Computed values

crystal	space group	system	functional	remark	spectral width of the emission at T = 0 K (h⁺ capture, initial q = 0) [eV]
monoclinic HfO2	P21/c	interstitial Co, net spin 2 μB at charge +1 and 1 μB at charge 0, in a metastable form at charge +1	r²SCAN	the host also self-traps holes; such values missed their lab check	0.46